compound  symmetry  system  method  result  experiment
NbGe7C8  No. 156  with the lattice vectors of NbSi7C8  DFT-PBEsol  density of states within about 0.4 eV of the Fermi level 0.119 states/eV per atom  -
InSb  Cmcm  -0.5% biaxial strain in the (010) plane  DFT-r2SCAN  density of states within about 0.4 eV of the Fermi level 0.372 states/eV per atom; energy relative to the unstrained cell 0.359 meV/atom; mean in-plane stress, positive in tension -0.441 GPa  -
Pt3SnTe8  No. 164  +1% biaxial strain parallel to (0001)  SG4  density of states within about 0.4 eV of the Fermi level 0.402 states/eV per atom  -
Al3Cu8CoTi4  No. 123  -  DFT-PBEsol  density of states within about 0.4 eV of the Fermi level 0.773 states/eV per atom; spin polarisation near the Fermi level -9.94 %; largest spin moment on one atom 1.279 μB  -
PdIrHf2Si2  No. 11  -  DFT-r2SCAN  density of states within about 0.4 eV of the Fermi level 0.487 states/eV per atom; energy relative to the P21/c order 9.957 meV/atom  -
NiCo3Ta2Si6  No. 160  at 12 GPa  DFT-r2SCAN  density of states within about 0.4 eV of the Fermi level 0.320 states/eV per atom  -
Sn2ZrTe6  No. 163  -  r2SCAN+D3(BJ)  density of states within about 0.4 eV of the Fermi level 0.599 states/eV per atom  -
Sn5SiGe6  No. 156  -2% biaxial strain parallel to (0001)  AM05  density of states within about 0.4 eV of the Fermi level 0.097 states/eV per atom; energy relative to the unstrained cell 8.956 meV/atom; mean in-plane stress, positive in tension -2.653 GPa  -
AlGa5N2Sb4  No. 156  -  DFT-r2SCAN  density of states within about 0.4 eV of the Fermi level 0.132 states/eV per atom  -
NbS2  No. 194  -1% strain applied along the [11-20] axis  rev-vdW-DF2  density of states within about 0.4 eV of the Fermi level 0.585 states/eV per atom  -
alpha-Fe  -  parallel spins  MS-B86bl  density of states within about 0.4 eV of the Fermi level 0.876 states/eV per atom; spin polarisation near the Fermi level 32.44 %; largest spin moment on one atom 2.183 μB  Fe (bcc, Im-3m): ordered moment = 2.2 μB (for Fe, 0 K, neutron diffraction)
W3MoTe8  No. 2  -  HSE12s  density of states within about 0.4 eV of the Fermi level 0.165 states/eV per atom  -
V3SbRh12  No. 229  -  DFT-PBEsol  density of states within about 0.4 eV of the Fermi level 0.783 states/eV per atom  -
SnNbHf2S8  No. 10  -1% strain applied along the [001] axis  r2SCAN+D3(BJ)  density of states within about 0.4 eV of the Fermi level 0.266 states/eV per atom; energy relative to the unstrained cell 0.908 meV/atom; uniaxial stress, positive in tension -1.315 GPa  -
In8C4S2TeSe  No. 44  -  HISS  density of states within about 0.4 eV of the Fermi level 0.123 states/eV per atom  -
Ga3Co6Fe  No. 11  +1.5% strain applied along the [100] axis  DFT-PBEsol  density of states within about 0.4 eV of the Fermi level 0.846 states/eV per atom; spin polarisation near the Fermi level -41.66 %; largest spin moment on one atom 2.760 μB; energy relative to the unstrained cell 1.573 meV/atom; uniaxial stress, positive in tension 2.965 GPa  -